Relaxed structures from a DFT study of an O vacancy near the interface of SiO2 on Si0.5Ge0.5(001) strained to Si

They can include metastable forms and reference structures, such as a clean host or a free molecule. Learned potentials proposed many of the starting structures, and made any amorphous part.

A periodic cell (Ge88H12O137Si178, charge +1, net moment 1 μB), relaxed in HSE06:
415
Lattice="10.8886 10.8886 0 -10.8886 10.8886 0 0.5626 0.159 30.5215" pbc="T T T"
O 2.868 8.154 0.143
O -8.022 8.153 0.161
O -2.512 2.667 0.279
O -2.518 13.553 0.273
Si 1.703 7.076 0.597
Si -6.95 9.312 0.643
Si 3.938 9.312 0.638
Si -6.5 15.048 0.63
Si 4.4 15.051 0.649
Si 1.701 17.967 0.62
Si -9.567 12.093 0.711
Si 1.323 12.089 0.692
Si -3.377 7.336 0.783
Si -1.744 9.105 0.752
Si -3.609 12.423 0.773
Si 7.285 12.427 0.78
Si -3.379 18.217 0.784
Si -1.749 19.984 0.758
Si -1.438 3.776 0.86
Si -1.439 14.652 0.865
Si 2.816 5.405 1.889
Ge 5.626 8.215 1.947
Si 2.814 16.288 1.9
Si -2.572 5.485 2.021
Ge -5.262 8.213 1.953
Ge 0.137 8.221 1.965
Si -8.08 10.856 2.023
Si 2.803 10.854 2.016
Ge -5.189 13.67 2.04
Si -2.571 16.367 2.022
Ge 0.132 19.11 1.981
Si -2.604 10.814 2.127
Si 8.288 10.814 2.127
Ge 5.71 13.673 2.054
Ge 0.128 2.623 2.171
Ge 0.118 13.485 2.173
Ge -6.672 6.762 3.332
Ge 4.216 6.765 3.323
Si 1.55 4.072 3.392
Ge -1.168 6.785 3.439
Si -9.396 9.533 3.443
Si 1.491 9.53 3.436
Ge -6.675 12.266 3.369
Ge 4.212 12.264 3.365
Si 1.543 14.944 3.392
Ge -1.171 17.666 3.446
Si -3.872 4.142 3.476
Si -4.001 9.538 3.486
Si 6.886 9.54 3.482
Si -3.879 15.025 3.469
Ge -1.261 12.141 3.572
Ge 9.638 12.148 3.559
Ge 0.188 5.383 4.846
Si -8.01 8.164 4.764
Si -2.577 8.18 4.806
Si 2.879 8.163 4.757
Si -8 13.644 4.801
Si 2.888 13.637 4.803
Ge -5.323 16.312 4.833
Ge 0.184 16.261 4.85
Ge 5.569 16.31 4.844
Si -2.583 19.069 4.802
Si -2.564 2.751 4.854
Ge 0.153 10.789 4.934
Ge -5.348 10.887 4.869
Ge 5.538 10.885 4.865
Si -2.573 13.639 4.859
Ge 0.155 21.688 4.933
Si -1.214 4.058 6.243
Ge -3.898 6.801 6.236
Ge 1.581 6.791 6.221
Si -6.723 9.505 6.22
Si 4.163 9.502 6.215
Ge 1.558 12.243 6.235
Ge -9.332 12.255 6.235
Ge 6.973 12.261 6.245
Si -6.688 14.967 6.235
Si 4.201 14.959 6.239
Ge -3.907 17.692 6.23
Ge 1.578 17.676 6.222
Si -1.268 9.472 6.279
Ge -3.919 12.261 6.255
Si -1.221 14.942 6.252
Si -1.272 20.364 6.268
Si -2.561 5.384 7.627
Ge 0.159 8.148 7.641
Ge -5.302 8.2 7.63
Ge 5.577 8.198 7.631
Si -8.032 10.842 7.636
Si 2.858 10.83 7.639
Si 8.301 10.848 7.646
Si -2.575 16.279 7.625
Ge 0.149 19.041 7.632
Ge 0.158 2.735 7.66
Si 2.884 5.407 7.654
Si -2.585 10.849 7.654
Ge 0.16 13.613 7.66
Ge 5.594 13.641 7.652
Ge -5.302 13.65 7.651
Si 2.885 16.293 7.654
Si 1.553 4.064 9.049
Ge -1.216 6.745 9.039
Si 1.53 9.497 9.047
Si 6.96 9.525 9.044
Ge -6.697 12.242 9.021
Ge 4.204 12.222 9.02
Si 1.558 14.944 9.046
Si 7.004 14.954 9.049
Ge -1.234 17.646 9.033
Si 1.517 20.399 9.031
Ge 4.213 6.799 9.069
Si -3.923 9.525 9.052
Ge -1.242 12.225 9.073
Ge 9.639 12.23 9.061
Si -3.896 14.963 9.052
Ge 4.219 17.689 9.061
Si -2.569 8.147 10.395
Ge -5.314 10.882 10.44
Si -8.007 13.62 10.447
Si 2.907 13.614 10.437
Ge 0.161 16.26 10.441
Si -2.59 19.042 10.399
Si 2.858 19.089 10.442
Ge 0.173 5.368 10.469
Si 2.861 8.185 10.475
Ge 0.161 10.822 10.468
Ge 5.575 10.86 10.457
Si -2.581 13.628 10.472
Si 8.299 13.61 10.482
Ge -5.271 16.291 10.469
Ge 5.639 16.297 10.454
Ge 0.151 21.726 10.459
Si -1.259 9.453 11.808
Si 9.602 9.486 11.791
Si -6.722 9.576 11.832
Ge 1.599 12.213 11.839
Si 4.257 14.943 11.834
Ge 1.558 17.652 11.833
Si -1.222 4.041 11.863
Si 4.217 4.061 11.851
Ge -3.86 6.799 11.869
Ge 1.568 6.753 11.888
Si 4.197 9.534 11.868
Ge -9.322 12.23 11.858
Ge -3.953 12.266 11.883
Ge 6.921 12.251 11.907
Si -1.224 14.951 11.863
Ge -3.878 17.683 11.876
Ge 0.096 8.111 13.241
Ge 5.582 8.188 13.248
Ge -5.297 8.256 13.165
Si -2.625 10.773 13.164
Si 8.229 10.751 13.204
Ge 0.212 13.612 13.207
Si 2.964 16.293 13.213
Ge 0.086 19.02 13.165
Ge 0.163 2.702 13.26
Si -2.532 5.378 13.271
Si 2.939 5.371 13.299
Si -8.009 10.879 13.323
Si 2.908 10.865 13.317
Ge -5.348 13.656 13.345
Si -2.54 16.289 13.284
Ge 5.553 13.665 13.383
Ge -1.198 12.1 14.45
Ge 9.598 12.114 14.514
Si 1.466 20.33 14.537
Si 1.541 9.424 14.569
Si 1.639 14.953 14.579
Ge 4.288 17.748 14.59
Si 1.58 4.036 14.657
Ge -1.237 6.731 14.743
Ge 4.299 6.773 14.72
Si -3.97 9.537 14.65
Si 6.93 9.471 14.712
Si -3.89 14.995 14.697
Si 7.028 15.016 14.73
Ge -1.233 17.7 14.704
Ge -6.712 12.277 14.834
Ge 4.173 12.256 14.848
Si 0.1 10.68 15.84
Si -2.496 13.512 15.83
Ge 0.328 16.347 15.947
Si 2.841 19.073 15.936
Si 0.039 21.577 15.856
Si -2.678 8.148 16.022
Si 2.834 8.131 16.031
Si 8.362 13.525 15.972
Ge 0.249 5.359 16.103
Ge -5.067 5.71 16.087
Si 8.277 8.146 16.143
Si 2.991 2.961 16.227
Ge -5.236 10.9 16.194
Ge 5.643 10.858 16.19
Si 2.988 13.873 16.204
Ge -5.025 16.468 16.236
O 1.065 0.845 16.583
O 0.99 11.666 16.797
Si -0.821 14.601 16.98
Si -0.825 3.587 17.243
Si -1.43 9.628 17.211
Si 4.232 15.479 17.3
Si 1.879 17.488 17.349
Si 4.185 4.511 17.434
Si 1.816 6.554 17.444
Si 4.114 9.491 17.406
Si -6.888 9.611 17.353
Si 9.438 9.717 17.378
Si -3.427 12.017 17.354
Si 7.324 12.036 17.445
Si 0.775 1.968 17.713
O 2.261 2.623 17.71
Si 0.692 12.997 17.655
O 2.206 13.585 17.681
Ge -3.96 7.161 17.788
O -2.374 10.846 17.791
O 3.058 5.614 17.946
Ge 7.11 6.93 17.901
O 8.431 10.912 17.914
O 3.089 16.519 17.875
H -7.806 10.566 18.03
H 3.242 10.398 18.209
H -1.293 15.094 18.277
O -0.867 8.873 18.547
O 5.034 14.823 18.549
H -1.264 3.99 18.592
O 1.184 18.142 18.663
O -0.874 19.822 18.702
O 1.109 7.141 18.796
O -3.615 12.849 18.767
O 6.825 12.876 18.761
Si 5.521 8.447 18.927
Si -5.548 8.566 18.903
O 0.323 1.176 19.048
O 0.011 12.502 19.062
Si -0.28 7.655 19.422
Si 6.294 14.275 19.38
O -3.372 4.459 19.474
O -1.317 6.407 19.53
Si -0.116 18.619 19.477
Si -2.903 6.011 19.68
O 6.064 9.805 19.71
O -1.075 17.32 19.686
O -4.999 9.895 19.757
Si -2.573 16.724 19.855
O -2.565 15.052 19.977
O 4.888 7.504 20.11
O -6.104 7.559 20.081
Si -3.271 13.625 20.101
Si 0.212 1.354 20.645
Si -0.237 12.443 20.617
O 5.698 14.029 20.847
O 0.034 8.316 20.877
O -2.027 12.5 20.931
O -4.619 13.752 20.934
O 0.38 19.182 20.903
O 0.997 2.722 20.96
O 9.543 12.283 21.13
Si 5.795 10.44 21.183
Si -5.452 10.487 21.192
O 0.277 11.043 21.198
O -6.389 11.801 21.165
O 3.586 3.335 21.283
O -3.198 6.348 21.252
O -10.012 10.921 21.319
O 4.708 11.639 21.253
O 0.41 13.687 21.339
O -3.069 17.167 21.338
O 3.097 13.687 21.516
Si -6.032 13.31 21.644
Si -6.353 7.732 21.673
Si 4.709 7.724 21.702
O 7.186 11.053 21.704
Si 4.628 13.193 21.71
O 1.722 5.13 21.785
Si -0.227 9.608 21.787
Si 2.059 3.53 21.863
O -1.832 9.898 21.869
O -4.12 11.069 21.915
O 1.624 15.875 21.938
Si 0.189 20.453 21.879
O 3.153 7.451 22.037
O -6.151 9.308 22.035
O 9.482 9.823 22.019
O 3.033 18.162 22.001
O 5.192 9.225 22.084
Si -2.577 11.288 22.118
Si 8.728 11.253 22.095
Si 1.711 14.263 22.138
O 5.583 6.669 22.548
O -5.338 6.861 22.564
Si -3.889 6.162 22.709
Si 2.352 6.255 22.768
Si -3.816 16.994 22.767
Si 2.333 16.996 22.86
O -4.011 4.6 23.128
O 0.431 9.389 23.226
O 5.117 13.438 23.235
O -5.676 13.452 23.216
O -3.87 15.43 23.215
O 1.878 2.874 23.323
O 0.833 20.13 23.313
O -2.235 11.939 23.524
O 8.789 11.807 23.598
O 1.466 13.763 23.643
O 3.396 5.407 23.655
O 1.245 6.925 23.717
O 3.481 16.184 23.653
O -3.09 6.951 23.878
O 1.319 17.632 23.932
O -3.122 17.859 23.931
H 2.165 3.312 24.128
Si -4.731 14.399 24.133
Si 6.137 14.387 24.07
Si 0.593 8.246 24.37
H 1.949 14.149 24.381
Si 0.688 19.02 24.47
O -0.85 18.747 24.793
O -0.851 7.826 24.892
O 7.176 13.436 24.85
Si -2.836 12.125 25.035
Si 8.073 12.099 25.003
O -3.776 13.434 25.006
O -5.638 15.26 25.142
Si 3.856 5.172 25.168
O 5.299 15.203 25.186
Si 3.909 16.009 25.191
Si -2.285 7.227 25.255
Si -2.256 18.161 25.261
O -3.67 10.784 25.416
O 7.163 10.817 25.433
O 1.461 8.834 25.577
O 2.68 4.236 25.779
O 2.711 15.11 25.82
O 1.417 19.539 25.791
O 4.022 6.591 25.884
O 4.058 17.45 25.881
O -1.571 12.388 25.988
O -2.128 5.823 26.051
O 9.262 12.371 26.057
O -2.07 16.757 26.054
O -2.974 8.351 26.201
O 7.954 8.397 26.211
O -5.471 8.845 26.221
O 5.43 8.843 26.239
Si -4.024 9.557 26.438
Si 6.869 9.578 26.445
H -8.033 10.631 26.425
H 2.863 10.73 26.447
O 0.749 2.664 26.653
O 0.761 13.572 26.695
Si 2.14 9.53 26.877
Si -6.34 7.672 26.952
Si 4.515 7.7 26.95
Si -8.723 9.457 26.971
Si 2.016 3.562 27.093
Si 2.031 14.465 27.139
Si -0.741 2.238 27.166
Si -0.742 13.147 27.155
O -1.5 3.629 27.529
Si -1.892 5.205 27.531
O 3.195 8.452 27.512
O -1.528 14.527 27.501
Si -1.897 16.113 27.528
O -7.63 8.41 27.59
O -7.744 13.536 27.793
O 3.142 13.542 27.849
O -3.996 10.213 27.918
O 6.904 10.208 27.938
O -5.587 15.081 27.918
O 5.311 15.079 27.94
O -5.454 6.869 28.05
O 1.002 9.955 27.95
O 1.607 4.758 28.082
O 5.366 6.879 28.067
O 1.616 15.677 28.101
O 1.089 20.841 28.072
O -0.684 6.053 28.226
O -3.266 5.38 28.35
O -5.504 12.382 28.29
O 5.392 12.379 28.289
O -3.297 16.302 28.301
O -0.7 16.934 28.268
O -0.59 12.068 28.355
O 10.35 12.063 28.376
Si -6.319 13.757 28.518
Si 4.586 13.753 28.541
Si -4.874 16.378 28.605
Si 6.042 16.366 28.624
Si 0.112 10.761 29.036
Si -4.736 11.147 29.017
Si 6.16 11.149 29.022
Si 0.6 5.531 29.074
Si 11.012 10.756 29.088
Si 0.596 16.422 29.101
O -0.972 9.748 29.695
O 9.908 9.734 29.698
O 1.452 6.701 29.788
O -5.786 10.229 29.838
O 5.102 10.236 29.84
O 1.434 17.597 29.819
H -3.106 7.256 29.876
H -3.106 18.133 29.877
O -3.632 11.808 29.983
O 7.255 11.817 29.992
O 0.029 4.48 30.143
O -6.509 14.085 30.091
O 4.415 14.072 30.117
H 2.489 2.218 30.216
O 5.777 5.394 30.209
O 0.044 15.345 30.154
O 5.777 16.292 30.225
O 0.999 11.218 30.299
H 2.506 13.162 30.261
O -9.955 11.209 30.404

A periodic cell (Ge88H12O137Si178), relaxed in HSE06:
415
Lattice="10.8886 10.8886 0 -10.8886 10.8886 0 0.5626 0.159 30.5215" pbc="T T T"
O 2.858 8.154 0.146
O -8.022 8.159 0.16
O -2.52 2.668 0.279
O -2.51 13.552 0.269
Si 1.697 7.07 0.598
Si -6.951 9.318 0.644
Si 3.931 9.312 0.636
Si -6.49 15.036 0.625
Si 4.39 15.057 0.638
Si 1.702 17.968 0.608
Si -1.741 9.101 0.737
Si -9.571 12.109 0.712
Si 1.315 12.101 0.708
Si -1.754 19.997 0.744
Si -3.383 7.337 0.78
Si -3.6 12.421 0.77
Si 7.275 12.432 0.783
Si -3.385 18.226 0.772
Si -1.444 3.777 0.856
Si -1.437 14.66 0.855
Si 2.812 5.392 1.881
Ge 5.618 8.212 1.945
Si 2.81 16.296 1.895
Si -2.583 5.484 2.022
Ge -5.267 8.215 1.955
Ge 0.129 8.214 1.968
Si -8.091 10.859 2.022
Si 2.796 10.853 2.019
Ge -5.183 13.665 2.042
Si -2.579 16.373 2.01
Ge 0.124 19.111 1.964
Si -2.598 10.81 2.12
Si 8.277 10.813 2.125
Ge 5.692 13.674 2.05
Ge 0.111 2.618 2.179
Ge 0.117 13.507 2.178
Ge -6.686 6.764 3.332
Ge 4.207 6.758 3.319
Si 1.539 4.068 3.393
Ge -1.181 6.783 3.444
Si -9.411 9.531 3.436
Si 1.482 9.528 3.439
Ge -6.682 12.267 3.366
Ge 4.201 12.264 3.369
Si 1.538 14.961 3.394
Ge -1.181 17.672 3.436
Si -3.891 4.141 3.478
Si -4.004 9.544 3.482
Si 6.876 9.538 3.481
Si -3.881 15.029 3.466
Ge -1.262 12.147 3.566
Ge 9.62 12.144 3.566
Ge 0.174 5.376 4.85
Si -8.029 8.164 4.762
Si -2.592 8.182 4.808
Si 2.868 8.157 4.757
Si -8.011 13.639 4.803
Si 2.872 13.641 4.802
Ge -5.332 16.307 4.834
Ge 0.17 16.269 4.848
Ge 5.541 16.304 4.846
Si -2.594 19.066 4.801
Si -2.586 2.743 4.859
Ge 0.143 10.793 4.935
Ge -5.358 10.886 4.867
Ge 5.526 10.881 4.867
Si -2.579 13.641 4.856
Ge 0.136 21.676 4.935
Si -1.235 4.049 6.246
Ge -3.934 6.808 6.226
Ge 1.566 6.788 6.223
Si -6.743 9.506 6.215
Si 4.151 9.497 6.219
Ge -9.348 12.245 6.23
Ge 1.544 12.254 6.237
Si -6.699 14.963 6.238
Ge -3.918 17.69 6.231
Ge 1.558 17.679 6.226
Si -1.285 9.48 6.279
Ge -3.932 12.266 6.252
Ge 6.956 12.25 6.258
Si -1.232 14.947 6.252
Si 4.176 14.951 6.253
Si -1.289 20.354 6.279
Si -2.613 5.375 7.602
Ge 0.138 8.148 7.636
Ge -5.332 8.207 7.635
Ge 5.565 8.191 7.636
Si -8.054 10.833 7.637
Si 2.841 10.834 7.633
Si -2.588 16.277 7.631
Ge 0.14 2.717 7.659
Si 2.869 5.401 7.656
Si 8.279 10.83 7.663
Si -2.603 10.859 7.657
Ge -5.314 13.647 7.658
Ge 0.146 13.622 7.666
Ge 5.561 13.616 7.663
Si 2.857 16.295 7.663
Ge 0.126 19.027 7.65
Si 1.533 4.053 9.044
Ge -1.283 6.75 8.994
Si 1.506 9.511 9.035
Ge -6.72 12.236 9.018
Si 6.96 14.949 9.043
Si 1.499 20.386 9.04
Ge 4.199 6.793 9.072
Si -3.958 9.546 9.052
Si 6.944 9.5 9.073
Ge -1.263 12.24 9.077
Ge 4.187 12.189 9.051
Ge 9.621 12.214 9.069
Si -3.909 14.964 9.06
Si 1.531 14.953 9.067
Ge -1.253 17.629 9.062
Ge 4.191 17.691 9.069
Ge 0.081 5.349 10.395
Si -2.612 8.153 10.373
Si 2.894 13.619 10.436
Si -2.613 19.01 10.442
Si 2.834 8.192 10.45
Ge 0.138 10.834 10.464
Ge 5.544 10.801 10.504
Ge -5.337 10.905 10.464
Si -8.018 13.612 10.451
Si -2.59 13.645 10.493
Si 8.25 13.592 10.462
Ge -5.287 16.284 10.48
Ge 0.132 16.252 10.495
Ge 5.602 16.294 10.461
Si 2.839 19.087 10.466
Ge 0.126 21.697 10.471
Si -1.289 4.037 11.828
Ge 1.441 6.777 11.754
Si 9.592 9.449 11.827
Si -1.321 9.479 11.777
Ge -9.343 12.213 11.846
Ge 1.586 12.227 11.829
Si 4.193 4.069 11.862
Ge -3.896 6.81 11.858
Si 4.171 9.453 11.932
Si -6.733 9.578 11.852
Ge 6.906 12.223 11.911
Ge -3.985 12.319 11.905
Si -1.251 14.941 11.938
Si 4.232 14.937 11.856
Ge -3.89 17.633 11.933
Ge 1.545 17.65 11.873
Si 2.754 5.392 13.13
Ge 0.073 2.658 13.192
Ge 0.03 8.119 13.174
Ge -5.307 8.259 13.192
Si 8.198 10.711 13.218
Si -2.671 10.794 13.157
Ge 0.213 13.593 13.25
Ge 0.077 19.001 13.235
Si -2.571 5.389 13.254
Ge 5.536 8.055 13.35
Si -8.022 10.889 13.332
Si 2.883 10.875 13.301
Si 2.938 16.278 13.258
Ge 5.554 13.649 13.379
Ge -5.334 13.728 13.415
Si -2.565 16.272 13.402
Si 1.455 4.043 14.517
Si 1.444 9.465 14.481
Ge -1.208 12.06 14.452
Ge 9.589 12.071 14.52
Si 1.623 14.938 14.65
Ge 4.295 17.726 14.611
Si 1.48 20.332 14.571
Ge 4.04 6.645 14.669
Ge -1.29 6.773 14.707
Si 6.896 9.429 14.728
Si -3.989 9.569 14.672
Si 7.029 15.001 14.727
Ge 4.179 12.243 14.837
Ge -6.711 12.302 14.815
Ge -1.22 17.662 14.799
Si -3.844 14.967 14.905
Si 2.727 8.206 15.9
Si 0.085 10.688 15.851
Si -2.407 13.444 15.896
Si 0.081 21.605 15.895
Si 2.989 3.104 16.027
Ge 0.197 5.379 16.015
Si -2.643 8.223 16.045
Si 8.383 13.514 15.96
Si 2.855 19.06 15.956
Ge -5.044 5.694 16.102
Ge 0.301 16.274 16.09
Si 8.255 8.151 16.165
Ge 5.631 10.838 16.194
Ge -5.247 10.943 16.216
Si 3.041 13.856 16.222
Si 4.104 5.101 16.517
O 1.098 11.735 16.595
O -9.773 11.762 16.615
Ge -4.583 15.791 17.136
Si -0.79 3.599 17.211
Si -0.766 14.479 17.183
Si 1.752 6.633 17.3
Si 4.021 9.492 17.338
Si -1.412 9.688 17.324
Si 4.266 15.468 17.344
Si -6.872 9.608 17.363
Si 9.456 9.722 17.386
Si -3.446 12.043 17.435
Si 7.334 12.025 17.423
Si 1.901 17.479 17.384
O 2.373 2.786 17.553
Si 0.906 2.072 17.683
O 3.088 5.748 17.661
Si 0.828 12.875 17.713
O 2.324 13.514 17.709
Ge -3.918 7.157 17.76
O -2.41 10.863 17.895
O 8.444 10.915 17.915
O 3.118 16.511 17.898
Ge 7.103 7.061 17.985
H 3.136 10.416 18.102
H -7.807 10.528 18.064
H -1.281 14.887 18.501
H -1.22 4.005 18.56
O -0.852 8.886 18.634
O 5.056 14.837 18.617
O 1.108 7.113 18.706
O 6.837 12.879 18.72
O 1.246 18.18 18.695
O -0.819 19.857 18.708
O -3.746 12.94 18.778
Si 5.373 8.446 18.903
Si -5.481 8.571 18.873
O 0.515 1.348 19.078
O 0.332 12.125 19.051
Si -4.151 14.484 19.119
O -3.309 4.462 19.413
Si -0.226 7.627 19.439
Si 6.359 14.277 19.377
O -1.282 6.393 19.522
Si -0.068 18.649 19.491
Si -2.865 6.014 19.659
O 5.912 9.808 19.678
O -4.831 9.876 19.655
O -1.031 17.352 19.67
O -2.983 15.392 19.84
Si -2.603 16.99 19.889
O 4.75 7.497 20.085
O -6.045 7.592 20.068
O -5.368 14.366 20.188
Si 0.108 1.368 20.638
Si 0.068 12.18 20.639
O 0.228 8.156 20.895
O -6.1 11.899 20.91
O 9.398 12.12 20.934
O 5.893 13.993 20.879
O 0.407 19.215 20.923
O -1.514 12.149 21.027
Si -5.21 10.565 21.077
O 0.727 13.55 21.147
O 0.611 2.777 21.203
O -3.189 6.332 21.226
Si 5.698 10.405 21.173
O 0.716 10.817 21.244
O 3.216 3.07 21.332
O -10.08 10.959 21.327
O 4.709 11.675 21.268
Si -6.147 13.475 21.298
O -2.938 17.454 21.415
O 3.306 13.86 21.502
Si 4.625 7.693 21.688
Si -6.277 7.848 21.654
O 7.13 10.885 21.708
Si 4.759 13.227 21.726
Si 0.039 9.462 21.825
O -3.842 11.006 21.798
O 1.607 5.09 21.908
O -6.031 9.437 21.923
O 1.704 15.917 21.869
Si 0.183 20.471 21.909
Si 1.808 3.47 22.021
O -1.561 9.703 21.951
Si 8.66 11.181 22.043
Si 1.842 14.293 22.04
O 3.113 18.254 22.008
O 3.098 7.365 22.085
O 5.04 9.216 22.059
O 9.472 9.784 22.092
Si -2.273 11.151 22.065
O 5.598 6.691 22.491
O -5.273 6.979 22.569
Si -3.856 6.216 22.699
O -5.467 13.667 22.756
Si 2.404 17.04 22.802
Si -3.765 17.14 22.77
Si 2.347 6.165 22.857
O -4.008 4.666 23.157
O -3.711 15.571 23.169
O 0.695 9.208 23.265
O 5.243 13.417 23.259
O 0.851 20.16 23.336
O 1.652 2.894 23.517
O 8.724 11.882 23.489
O 1.55 13.793 23.542
O 3.469 5.292 23.617
O -2.065 11.695 23.563
O 3.541 16.229 23.622
O -3.019 6.986 23.852
Si -4.609 14.428 23.888
O 1.372 17.648 23.877
O 1.357 6.777 23.965
O -3.202 17.998 24.015
Si 6.193 14.424 24.1
H 2.078 3.315 24.266
H 1.967 14.218 24.296
Si 0.69 8.153 24.476
Si 0.719 19.006 24.454
O -3.715 13.367 24.704
O -0.814 18.687 24.767
O -0.797 7.812 24.931
Si -2.795 12.065 24.943
O 7.252 13.508 24.903
Si 8.117 12.14 24.954
O -5.555 15.126 25.005
Si 3.979 5.094 25.121
Si -2.25 7.242 25.248
O 5.3 15.202 25.201
Si 3.921 16.027 25.167
Si -2.238 18.204 25.292
O -3.703 10.805 25.437
O 7.22 10.856 25.422
O 1.478 8.789 25.71
O 2.794 4.229 25.819
O 4.199 6.528 25.814
O 2.702 15.14 25.778
O 1.431 19.499 25.798
O 4.069 17.453 25.887
O -2.14 5.828 26.042
O -1.619 12.405 25.996
O 9.366 12.37 25.954
O -2.101 16.786 26.078
O -2.95 8.365 26.187
O -5.455 8.838 26.226
O 5.526 8.823 26.2
O 8.073 8.478 26.268
Si -4.011 9.561 26.433
Si 6.931 9.616 26.436
H -8.032 10.61 26.41
H 2.95 10.683 26.501
O 0.801 2.688 26.642
O 0.772 13.562 26.637
Si 4.625 7.656 26.894
Si -6.321 7.669 26.956
Si -8.712 9.435 26.966
Si 2.231 9.487 26.951
Si -0.696 2.24 27.107
Si 2.073 3.568 27.104
Si -0.727 13.132 27.119
Si 2.03 14.468 27.086
O -1.487 3.613 27.478
Si -1.881 5.189 27.505
O 3.308 8.381 27.499
O -1.473 14.531 27.494
Si -1.874 16.106 27.528
O -7.61 8.405 27.6
O -7.724 13.512 27.822
O 3.148 13.557 27.804
O -3.978 10.178 27.936
O 6.902 10.245 27.929
O -5.562 15.063 27.903
O 5.327 15.079 27.939
O 5.465 6.857 28.034
O 1.647 4.754 28.101
O -5.429 6.864 28.052
O 1.142 9.935 28.07
O 1.608 15.66 28.075
O 1.099 20.822 28.067
O -0.664 6.027 28.2
O -0.529 12.038 28.308
O 10.364 12.057 28.318
O -5.471 12.364 28.273
O 5.371 12.387 28.303
O -3.252 16.237 28.35
O -0.683 16.947 28.259
O -3.243 5.356 28.353
Si -6.284 13.735 28.511
Si 4.573 13.767 28.528
Si -4.834 16.348 28.602
Si 6.065 16.36 28.622
Si -4.714 11.131 29.013
Si 6.149 11.159 29.023
Si 0.611 5.519 29.067
Si 0.147 10.752 29.051
Si 11.023 10.765 29.06
Si 0.609 16.417 29.084
O -0.956 9.732 29.678
O 9.912 9.76 29.691
O 1.44 6.701 29.791
O -5.778 10.237 29.847
O 5.099 10.232 29.839
O 1.458 17.587 29.8
H -3.117 7.251 29.875
H -3.12 18.143 29.866
O -3.617 11.801 29.983
O 7.242 11.822 29.999
O 0.027 4.475 30.14
O -6.462 14.056 30.088
O 4.377 14.098 30.102
O 5.775 5.386 30.202
H 2.498 13.134 30.24
O 0.051 15.354 30.151
O 5.792 16.285 30.224
H 2.503 2.27 30.259
O -9.941 11.244 30.365
O 0.934 11.239 30.37
